Computed values

crystal, space group, system, theory, remark, result
Pd segregant at the Ti-terminated Rh(111)/TiN(111) coincidence interface, -, "solute coverage 1 atom per 1.00 nm², 16:13 coincidence cell, 13.9° rotation, TiN strained -0.4% and -0.4%", RPBE, "the same calculation in r2SCAN missed its lab check; an idealized interface, with no sites tried inside the TiN; the conductor would break within itself first", "solute-induced change in the work of separation per solute atom in the Rice-Wang model, solute on the Rh side after fracture (negative = embrittling) -0.31 eV"
cubic Y2O3, "Ia-3, No. 206", "complex of Ge on the Y site and H in an interstitial position, lowest formation energy configuration for each q", r²SCAN, not checked against measurements, "defect relaxation volume in charge state +2 at EF = E_VBM -6.8 Å3; relaxation volume for q = +2, EF at the CBM 1.9 Å3; biaxial strain coefficient of the defect formation energy ((001) plane, tensile positive), lowest value over all orientations, charge state +2, Fermi energy at the valence-band edge 26 meV/%; upper bound over defect orientations of the formation energy change per unit tensile biaxial strain in the (001) plane, charge +2, Fermi level at VBM 95 meV/%; minimum ∂E_form/∂ε over orientations, uniaxial tension along [110] with lateral relaxation, charge state +2, Fermi level at Ev -11 meV/%; max ∂E_form/∂ε for [110] uniaxial stress, tension positive, maximum taken over orientations, charge state q = +2, εF = VBM 47 meV/%"
reaction Ru(Me-amd)2(CO)2* + O* → Ru(Me-amd)2(CO)* + CO2* on Ru(10-15) precovered with 5.9 O per nm², -, "1.69 nm² cell, Me-amd: N,N'-dimethylacetamidinate", rev-vdW-DF2, "the layer rearranges into a higher form than its reference, and a lower one may exist; the search may have missed a lower arrangement of the layer; the barrier may be too low, as DFT didn't follow the whole path; DFT didn't follow the whole path", "Ru-C separation at the saddle point for the dissociating bond 2.04 Å; forming C-O bond distance at the TS 1.92 Å; ν‡ (magnitude of the imaginary frequency, fixed slab) 447 cm-1; q_Bader(ads) at the TS -1.09 e; ΔZPE‡ (forward) 0.00 eV"
RuO2, "P42/mnm, No. 136", rutile structure, r²SCAN, -, "q_Bader(Ru), 6-fold O-coordinated site 1.84 e; q_Bader(O), 3-fold Ru-coordinated site -0.92 e"
amorphous In-Ga oxide (In:Ga = 2:1), -, "O atom (bonded to 3 In at 2.08 to 2.24 Å), defect-free, quenched sample 4", r2SCAN with semicore states, such values missed their lab check; a learned potential made the glass, ¹⁷O quadrupole coupling constant (C_Q) 5.92 MHz
amorphous In-Ga-Zn oxide (In:Ga:Zn = 10:1:1), -, "O atom (neighbours In at 2.04 Å (which has 6 O), In at 2.05 Å (5 O), In at 2.11 Å (6 O)), defect-free, quenched sample 5, 1 eV broadening, energy scale calibrated to ZnO's measured peak", r2SCAN with a full core hole, not checked against measurements; a learned potential made the glass, "O K-edge XANES peak height (absolute cross section, peak 1 of 3) 0.99 Mb; maximum cross-section σ_max of O K-edge absorption peak 2 of 3 0.68 Mb; σ_abs at the 3rd of 3 O K-edge peaks 0.69 Mb"
single O vacancy near where noncrystalline Al2O3 meets the (11-20) face of ZnO, -, "2.4 Å into the ZnO from interface 2, site bonded to 4 Zn", HSE, one site in one model, "total spin magnetisation in charge state +2 0.00 μ_B; shortest Zn···Zn separation across the vacancy, charge state +2 3.34 Å"
monoclinic Ga2O3, -, "complex of Ca on the Ga site and the Ga vacancy, Ga sites: CN = 4 to O, d_avg = 1.84 Å, and CN = 4 to O, d_avg = 1.84 Å, M = 3 μB (q = +3), 4 μB (q = +2)", r²SCAN, it has rearranged away from the named sites; the same atoms are lower as another defect; the spin is unsure; one charge is never the lowest (negative U); one charge would lose its carrier to a band, configuration-coordinate difference ΔQ between the q = +3 and q = +2 equilibrium geometries 4.13 amu^½ Å; largest shift in atomic position between the relaxed +3 and +2 charge states 0.65 Å
aqueous-phase oxidation of Ge(OH)2F-SiH3 (a cluster representing SiGe) at the Ge-Si bond by the HO2⁻ ion, -, "+3 explicit H₂O, c(etchant) = 1 mol/L, stepwise oxidation, alternative to the most favorable path found", r2SCAN-D4/SMD//B3LYP-D4, "this method missed its lab check; rough, as a constrained structure stands in for a saddle; ωB97M-V's barriers for Ge and SiGe are far above those from measured etch rates", Δ‡G at 25 °C (greatest increase from the reactants or any preceding local minimum) 38.6 kJ/mol
"hydroxylated MgO(111), with 13.1 bridging OH per nm², after replacing 6.6 OH per nm² by Br", -, "reaction OH(surface) + HBr(g) → Br(surface) + H2O(g), 0.92 nm² cell", rev-vdW-DF2//r2SCAN+rVV10, "not checked against measurements; a rebuilt layer, which a real surface needn't reach", "mean energy change of the reaction on going from zero to this coverage 0.27 eV; coverage-averaged reaction energy, 3.3 nm⁻² → this coverage 0.60 eV"
ordered GeSe0.25S0.75, "P-1, No. 2", "Gd on the Ge site, ordered alloy, Wyckoff position 2i, coordinated by 3 S at an average distance of 2.44 Å", HSE06 + a hydrogenic model with r2SCAN's band mass, this method missed its lab check; 4f levels left out, ε(0/+1) − Ev 1.61 eV; Ec − ε(0/+1) 0.03 eV
reaction Ti(CH2)(CH3)Cp2* → Ti(CH3)Cp2* + CH2* on Si-terminated TiSi(210) (axes b < c < a), -, -, optB88-vdW//rev-vdW-DF2, the same calculation in rev-vdW-DF2 missed its lab check, transition-state energy relative to the adsorbed reactant 0.82 eV